Calculated properties

transition-state theory on HSE06-D3(BJ)//r²SCAN+rVV10 run on amorphous SiO2 with 4.1 OH per nm², tris(cyclopentadienyl)lanthanum adsorbed on a full inhibitor layer of (dimethylamino)trimethylsilane (bound by SiMe3(NMe2) + H* → SiC3H9* + C2H7N; 2.8 per nm²), less one molecule per cell,, 1.45 nm² cell, gas at 10 Pa (remark: not checked against measurements; one patch of a glass that a learned potential made; the slab has a lower form; with estimated vibrations) finished: log10 θeq of the intact molecule at 250 °C, neglecting reactions = -4.6
transition-state theory on rev-vdW-DF2//r²SCAN+rVV10 run on Si(100)-(2×1), with one H on each dimer atom, carrying the product of Si-H* + Ru(tmm)(CO)3 → Si-Ru(CO)3(tmm·H)*, H2 adsorbed, 1.18 nm² cell, gas at 10 Pa (remark: not checked against measurements; the precursor's own reaction is doubtful) finished: log10 θeq of the intact molecule at 250 °C, neglecting reactions = -7.1
transition-state theory on r²SCAN+rVV10 run on clean W(110), HfCl4 adsorbed on a full inhibitor layer of CF3C2H4SH (bound by CF3C2H4SH → C3H4SF3* + ½ H2; 6.1 per nm²), 1.48 nm² cell, gas at 10 Pa (remark: not checked against measurements; with estimated vibrations) finished: log10 θeq of the intact molecule at 250 °C, neglecting reactions = -10.0
transition-state theory on optB88-vdW//r²SCAN+rVV10 run on clean Cu(111), H2O adsorbed on a full inhibitor layer of isopropanol (bound by iPrOH → C3H7O* + ½ H2; 3.4 per nm²), 1.48 nm² cell, gas at 10 Pa (remark: r2SCAN+rVV10 missed its lab check on layers' densities and losses) finished: log10 θeq of the intact molecule at 250 °C, neglecting reactions = -6.9
transition-state theory on ωB97M-V//r²SCAN+rVV10 run on amorphous TiO2 with adsorbed O-MoO2(acac)* (OH density 4.1 per nm²) from the reaction of MoO2(acac)2 with O-H* that releases acetylacetone, H2 adsorbed, 1.46 nm² cell, gas at 10 Pa (remark: not checked against measurements; one patch of a glass that a learned potential made; the precursor's own reaction is doubtful) finished: log10 θeq of the intact molecule at 250 °C, neglecting reactions = -8.0
transition-state theory on rev-vdW-DF2//r²SCAN+rVV10 run on clean TiN (100) facet, MoO2Cl2 adsorbed on a full inhibitor layer of isopropanol (bound by iPrOH → C3H7O* + ½ H2; 5.0 per nm²), less one molecule per cell,, 1.78 nm² cell, gas at 10 Pa (remark: not checked against measurements; it binds more strongly between the inhibitors; with estimated vibrations) finished: log10 θeq of the intact molecule at 400 °C, neglecting reactions = -6.4
transition-state theory on HSE06-D3(BJ)//r²SCAN+rVV10 run on non-crystalline HfO2 with 6.7 surface OH groups per square nanometer, MoO2Cl2 adsorbed on a full inhibitor layer of bis(dimethylamino)dimethylsilane (bound by SiMe2(NMe2)2 + H* → SiC4H12N* + C2H7N; 1.7 per nm²), less one molecule per cell,, 1.19 nm² cell, gas at 10 Pa (remark: not checked against measurements; one patch of a glass that a learned potential made; with estimated vibrations) finished: log10 θeq of the intact molecule at 400 °C, neglecting reactions = -2.4
transition-state theory on optB88-vdW//r²SCAN+rVV10 run on model ruthenium native oxide, disordered RuO2 on Ru(0001), OH density 3.8 per nm², tricarbonyl(trimethylenemethane)ruthenium adsorbed on a full inhibitor layer of pyridine (bound by pyridine → pyridine*; 1.9 per nm²), less one molecule per cell,, 1.57 nm² cell, gas at 10 Pa (remark: not checked against measurements; its electronic state is in doubt; one patch of a glass that a learned potential made; with estimated vibrations) finished: log10 θeq of the intact molecule at 250 °C, neglecting reactions = -2.7